{"compound": "O-site N dopant in amorphous InGaZnO (In/Ga/Zn = 2/1/2)", "system": "where the host O had one 1.82 Å bond to Ga and three bonds to In of 2.17, 2.27 and 2.31 Å", "method": "DFT-HSE06", "remark": "a learned potential made the glass; not checked against measurements, and a related check on crystals missed; one site in one model", "incorporation energy of ½N2 into the O vacancy (initial charge 0, final charge -1, Fermi energy at the CBM, negative if exothermic) [eV]": -0.28, "incorporation energy of ½N2 into the O vacancy (initial charge +2, final charge -1, Fermi energy at the CBM, negative if exothermic) [eV]": -0.29}
{"compound": "Cl on O's site in amorphous In-Ga-Zn oxide (In:Ga:Zn = 4:2:3)", "system": "mean over sites", "method": "HSE06 (relaxed in HSE06)", "remark": "a learned potential made the glass; not checked against measurements", "incorporation energy of ½Cl2 into the O vacancy (initial charge 0, final charge +1, Fermi energy at the CBM, negative if exothermic) [eV]": -1.48, "incorporation energy of ½Cl2 into the O vacancy (initial charge +2, final charge +1, Fermi energy at the CBM, negative if exothermic) [eV]": -1.31}
{"compound": "N on O's site in amorphous InGaZnO4", "system": "at an O site originally bonded to Ga at 1.84 Å, Zn at 1.96 Å, In at 2.19 Å", "method": "DFT-HSE06", "remark": "a learned potential made the glass; not checked against measurements, and a related check on crystals missed; one site in one model; includes a lasting rearrangement of the glass", "incorporation energy of ½N2 into the O vacancy (initial charge 0, final charge -1, Fermi energy at the CBM, negative if exothermic) [eV]": 0.15, "incorporation energy of ½N2 into the O vacancy (initial charge +2, final charge -1, Fermi energy at the CBM, negative if exothermic) [eV]": 0.80}
{"compound": "O-site Cl dopant in amorphous InGaZnO (In/Ga/Zn = 1/1/2)", "system": "originally fourfold-coordinated O site, 1.98 Å to Zn, 2.11 Å to In, 2.13 Å to Zn, 2.21 Å to In", "method": "HSE06 (relaxed in HSE06)", "remark": "a learned potential made the glass; not checked against measurements; one site in one model", "incorporation energy of ½Cl2 into the O vacancy (initial charge +2, final charge +1, Fermi energy at the CBM, negative if exothermic) [eV]": -2.43}
{"compound": "N dopant at the O site of amorphous Ga-Zn-O with cation ratio Ga:Zn = 2:1", "system": "at an O site with original Ga–O bond lengths of 1.84, 1.86 and 1.89 Å", "method": "DFT-r2SCAN", "remark": "a learned potential made the glass; not checked against measurements, and a related check on crystals missed; one site in one model", "incorporation energy of ½N2 into the O vacancy (initial charge 0, final charge -1, Fermi energy at the CBM, negative if exothermic) [eV]": -0.93, "incorporation energy of ½N2 into the O vacancy (initial charge +2, final charge -1, Fermi energy at the CBM, negative if exothermic) [eV]": -1.71}
{"compound": "O-site N dopant in amorphous InGaZnO (In/Ga/Zn = 2/3/1)", "system": "threefold O site in the pristine host, with Ga at 1.87 Å and In at 2.12 and 2.14 Å", "method": "HISS", "remark": "a learned potential made the glass; not checked against measurements, and a related check on crystals missed; one site in one model", "incorporation energy of ½N2 into the O vacancy (initial charge 0, final charge -1, Fermi energy at the CBM, negative if exothermic) [eV]": 0.07, "incorporation energy of ½N2 into the O vacancy (initial charge +2, final charge -1, Fermi energy at the CBM, negative if exothermic) [eV]": -0.57}
{"compound": "F on O's site in amorphous In-Zn oxide (In:Zn = 2:1)", "system": "at an O site originally bonded to In at 2.09 Å, In at 2.09 Å, In at 2.12 Å", "method": "DFT-HSE06", "remark": "a learned potential made the glass; not checked against measurements; one site in one model", "incorporation energy of ½F2 into the O vacancy (initial charge 0, final charge +1, Fermi energy at the CBM, negative if exothermic) [eV]": -4.44, "incorporation energy of ½F2 into the O vacancy (initial charge +2, final charge +1, Fermi energy at the CBM, negative if exothermic) [eV]": -3.30}
{"compound": "O-site N dopant in amorphous InGaZnO (In/Ga/Zn = 5/1/6)", "system": "at an O site with original Zn–O bonds of 2.02 and 2.03 Å and In–O bonds of 2.17 and 2.19 Å", "method": "DFT-HSE06", "remark": "a learned potential made the glass; not checked against measurements, and a related check on crystals missed; one site in one model", "incorporation energy of ½N2 into the O vacancy (initial charge 0, final charge -1, Fermi energy at the CBM, negative if exothermic) [eV]": 1.08, "incorporation energy of ½N2 into the O vacancy (initial charge +2, final charge -1, Fermi energy at the CBM, negative if exothermic) [eV]": 1.61}
{"compound": "N on O's site in amorphous In-Zn oxide (In:Zn = 5:1)", "system": "at an O site originally bonded to Zn at 1.97 Å, Zn at 2.01 Å, In at 2.16 Å, In at 2.18 Å", "method": "DFT-r2SCAN", "remark": "a learned potential made the glass; not checked against measurements, and a related check on crystals missed; one site in one model", "incorporation energy of ½N2 into the O vacancy (initial charge 0, final charge -1, Fermi energy at the CBM, negative if exothermic) [eV]": 0.48, "incorporation energy of ½N2 into the O vacancy (initial charge +2, final charge -1, Fermi energy at the CBM, negative if exothermic) [eV]": 2.00}
{"compound": "O-site F dopant in amorphous InGaZnO (In/Ga/Zn = 3/2/1)", "system": "where the host O had one 2.00 Å bond to Ga and three bonds to In of 2.15, 2.17 and 2.23 Å", "method": "DD-PBE0", "remark": "a learned potential made the glass; not checked against measurements; one site in one model", "incorporation energy of ½F2 into the O vacancy (initial charge 0, final charge +1, Fermi energy at the CBM, negative if exothermic) [eV]": -4.51, "incorporation energy of ½F2 into the O vacancy (initial charge +2, final charge +1, Fermi energy at the CBM, negative if exothermic) [eV]": -4.58}
{"compound": "Cl on O's site in amorphous In-Zn oxide (In:Zn = 1:2)", "system": "at an O site originally bonded to Zn at 1.96 Å, Zn at 2.03 Å, In at 2.06 Å, In at 2.46 Å", "method": "DFT-HSE06", "remark": "a learned potential made the glass; not checked against measurements; one site in one model; a lower form of another sort isn't counted", "incorporation energy of ½Cl2 into the O vacancy (initial charge 0, final charge +1, Fermi energy at the CBM, negative if exothermic) [eV]": -1.33, "incorporation energy of ½Cl2 into the O vacancy (initial charge +2, final charge +1, Fermi energy at the CBM, negative if exothermic) [eV]": -3.25}
{"compound": "N dopant at the O site of amorphous Ga-Zn-O with cation ratio Ga:Zn = 1:2", "system": "O site, originally CN = 3 with r(O–Ga) = 1.86, 1.87 Å and r(O–Zn) = 2.00 Å", "method": "DD-PBE0", "remark": "a learned potential made the glass; not checked against measurements, and a related check on crystals missed; one site in one model", "incorporation energy of ½N2 into the O vacancy (initial charge 0, final charge -1, Fermi energy at the CBM, negative if exothermic) [eV]": -1.03, "incorporation energy of ½N2 into the O vacancy (initial charge +2, final charge -1, Fermi energy at the CBM, negative if exothermic) [eV]": -2.72}
{"compound": "Cl on O's site in amorphous In-Ga oxide (In:Ga = 1:1)", "system": "at an O site originally bonded to Ga at 1.85 Å, Ga at 1.88 Å, Ga at 2.04 Å", "method": "DD-PBE0", "remark": "a learned potential made the glass; not checked against measurements; one site in one model", "incorporation energy of ½Cl2 into the O vacancy (initial charge 0, final charge +1, Fermi energy at the CBM, negative if exothermic) [eV]": -1.48, "incorporation energy of ½Cl2 into the O vacancy (initial charge +2, final charge +1, Fermi energy at the CBM, negative if exothermic) [eV]": -2.05}
{"compound": "N dopant at the O site of amorphous In-Zn-O with cation ratio In:Zn = 1:3", "system": "site: O, original first shell: 3 Zn at 1.97/1.99/2.06 Å + 1 In at 2.22 Å", "method": "HISS", "remark": "a learned potential made the glass; not checked against measurements, and a related check on crystals missed; one site in one model", "incorporation energy of ½N2 into the O vacancy (initial charge 0, final charge -1, Fermi energy at the CBM, negative if exothermic) [eV]": -0.63, "incorporation energy of ½N2 into the O vacancy (initial charge +2, final charge -1, Fermi energy at the CBM, negative if exothermic) [eV]": -0.75}
{"compound": "N on O's site in amorphous In2O3", "system": "at an O site originally bonded to In at 2.12 Å, In at 2.12 Å, In at 2.18 Å, In at 2.25 Å", "method": "HISS", "remark": "a learned potential made the glass; not checked against measurements, and a related check on crystals missed; one site in one model", "incorporation energy of ½N2 into the O vacancy (initial charge 0, final charge -1, Fermi energy at the CBM, negative if exothermic) [eV]": -0.43, "incorporation energy of ½N2 into the O vacancy (initial charge +2, final charge -1, Fermi energy at the CBM, negative if exothermic) [eV]": -0.25}
{"compound": "O-site N dopant in amorphous InGaZnO (In/Ga/Zn = 3/1/2)", "system": "site average", "method": "DFT-r2SCAN", "remark": "a learned potential made the glass; not checked against measurements, and a related check on crystals missed; the sites that gave a value needn't be typical", "incorporation energy of ½N2 into the O vacancy (initial charge 0, final charge -1, Fermi energy at the CBM, negative if exothermic) [eV]": 1.03, "incorporation energy of ½N2 into the O vacancy (initial charge +2, final charge -1, Fermi energy at the CBM, negative if exothermic) [eV]": 1.41}